Simulation summary

crystal  space group  system  theory  ionization energy [eV]
(0 0 1)-oriented ZnLiRbO2 surface  No. 119  -  r²SCAN+rVV10  1.82
(1 1 0)-oriented antiperovskite Ca3SbN surface  -  -  r2SCAN  1.95
Ag3PbF6  R-3  (01-18) surface  r2SCAN  6.44
(1 0 0)-oriented zircon scandium vanadate surface  -  -  r2SCAN  7.88